DFT results

Compound & Case & Theory & Remark & Areal density of contacts from the film's Hf to the electrode's Mo [per nm²] & Shortest length of contacts from the film's Hf to the electrode's Mo [Å] & Mean length of contacts from the film's Hf to the electrode's Mo [Å] \\
\hline
(001)-oriented polar orthorhombic Hf$_{0.5}$Zr$_{0.5}$O$_2$ (space group Pca2_1) between short-circuited (110)-oriented molybdenum electrodes & 8 cation planes thick, ordered alloy, bcc Mo strained to fit the film, abrupt single-domain model, polarization counted from cubic fluorite, with Ta in place of the metal of the electrode's first plane at its top interface, polarized toward the top interface, at the interface that the polarization points away from & r²SCAN+rVV10 & not checked against measurements & 12.6 & 2.93 & 3.40 \\